{"compound": "cinnabar-type HgTe", "system": "As dopant on a Hg site (As_Hg), 1 out of 12", "method": "DFT (r2SCAN)", "substitution energy [eV]": 1.44}
{"compound": "rhombohedral Co7RuSi8", "space_group": "#146", "system": "neutral vacant Si site (Va_Si) (site 4 of 4), 32-atom simulation cell, with respect to the elemental phases", "method": "DFT (r2SCAN)", "formation energy [eV]": 1.80}